hcp Hf (0001) (P6₃/mmc, No. 194), 10.0 Å thin film; DFT (LDA); DOS near E_F (about ±0.2 eV) 1.262 states/eV per atom
tetragonal Zr-Rh-Ga compound Zr₄RhGa (I422, No. 97); DFT (LDA); DOS near E_F (about ±0.2 eV) 0.917 states/eV per atom
rhombohedral Cu-Zn compound Cu₆Zn (101̄1) (R3̄, No. 148), 4.2 Å thin film; r2SCAN+D3(BJ); DOS near E_F (about ±0.2 eV) 0.317 states/eV per atom
tetragonal Ti-Cu-Ga compound Ti₄CuGa₅ (110) (P4/m, No. 83), 17.5 Å thin film; DFT-PBEsol; DOS near E_F (about ±0.2 eV) 0.767 states/eV per atom
orthorhombic Zr₃RhN (zirconium rhodium nitride) (Cmcm, No. 63), (110) facet, 12.5 Å thin film; DFT-r2SCAN; DOS near E_F (about ±0.2 eV) 0.680 states/eV per atom
full-Heusler VRu₂Ga (110), 6.3 Å thin film; DFT-HSE06; DOS near E_F (about ±0.2 eV) 0.540 states/eV per atom
tetragonal Mn-Co-Sn compound MnCoSn₄ (100) (I422, No. 97), 12.9 Å thin film; DFT-HSE06; DOS near E_F (about ±0.2 eV) 0.373 states/eV per atom; spin polarization P close to the Fermi level -21.59 %; highest spin magnetic moment among all atomic sites 4.098 μ_B
hexagonal IrRhZn₄Si₂ (iridium rhodium zinc silicide) (P6̄m2, No. 187), (112̄0) facet, 8.1 Å thin film; DFT (LDA); DOS near E_F (about ±0.2 eV) 0.296 states/eV per atom
Sc6Au5Ga (Cmmm), (010) surface, 7.1 Å film; DFT-r2SCAN (remark: doubtful); DOS near E_F (about ±0.2 eV) 0.780 states/eV per atom
rhombohedral PdTe (palladium telluride) (R3m, No. 160), (112̄0) facet, 22.1 Å thin film; DFT-r2SCAN; DOS near E_F (about ±0.2 eV) 0.382 states/eV per atom
monoclinic Au-Ag compound Au₄Ag (C2/m, No. 12); DFT-r2SCAN; DOS near E_F (about ±0.2 eV) 0.250 states/eV per atom
NiCu2Al2, (0001) film, about 10 Å thick (on the ordered crystal's own axes), with Mg for the outermost Al; DFT-HSE06; DOS near E_F (about ±0.2 eV) 0.282 states/eV per atom; spin polarization P close to the Fermi level 1.27 %